Computed values

P$_\text{C}$ (site 2 of 2) in 4H-SiC (P6$_3$mc) (on 1 of 16 sublattice sites) was studied in r2SCAN (remark: doubtful: it includes the strain energy of another functional's geometry), where its substitution energy E$_{sub}$ equals 3.20 eV.
The (11-20) surface of Cd3Se2Te (P3m1) (8.8 Å film) was studied in HSEsol, where its calculated smallest valence-to-conduction band gap at the same k-point equals 2.116 eV.
When SnS2 (P-3m1) is measured, the ionisation energy is 6.44 eV (single crystal, 300 K, slight surface contamination, possible band bending, XPS). A 2D sheet of 4H-SnS$_2$ (2-layer) was studied in r²SCAN+D3(BJ), where its valence band maximum below the vacuum level equals 7.04 eV.
PdAuSn8 (C222) was studied in r2SCAN, where its DOS within ~0.2 eV of E$_F$ equals 0.368 states/eV per atom.
Within PBEsol, the (11-20) surface of Ca$_2$SbCl (P3m1) (t$_{film}$ = 6.9 Å) is found to have a γ$_{surf}$ of 0.54 J/m2.
Within PBEsol, the (100) surface of matlockite-type BaFCl (P4/nmm) (t$_{film}$ = 4.3 Å) is found to have an E$_{vac}$ − E$_{CBM}$ of 1.63 eV.
Zr2TiNiSi4 (Pm) was studied in PBEsol, where its unit cell dimension a equals 5.058 Å, its b lattice parameter equals 3.671 Å, its unit-cell edge length c equals 6.827 Å and its cell angle beta (conventional cell) equals 100.3 °.
Within HSE06@PBE, a sheet of InGaSe2 (Cm) (2 layers) (remark: doubtful) is found to have an E$_{vac}$ − E$_{CBM}$ of 4.15 eV.
Within r2SCAN, the (11-20) surface of CuZnSTe (R3m) (t$_{film}$ = 3.8 Å) is found to have a γ$_{surf}$ of 0.41 J/m2.
Neutral V$_\text{Te}$ (site 2 of 5) in ordered Mg$_{0.4}$Cd$_{0.6}$Te (Cm) (relative to the pure elements, supercell of 30 atoms) was studied in MACE-MPA-0 (machine-learned potential), where its defect formation energy equals 3.22 eV.
In the lab, undoped B6P (rhombohedral, R-3m) shows a band gap of 3.4 eV (298 K, indirect). S$_\text{P}$ in B$_6$P (R-3m) (on 1 of 4 sublattice sites) was studied in HSE06+D3(BJ) (remark: doubtful: the run may have ended in a false, metastable or unconverged electronic or spin state), where its calculated maximum gap around the Fermi energy equals 1.535 eV, its calculated HOMO-LUMO gap equals 0.000 eV, its total spin moment per cell equals 0.250 Bohr magnetons and its maximum atom-resolved spin moment equals 0.087 Bohr magnetons.
The (001) surface of InBi (P4/nmm) (t$_{film}$ = 4.9 Å) was studied in PBE (remark: doubtful), where its DOS within ~0.2 eV of E$_F$ equals 0.271 states/eV per atom.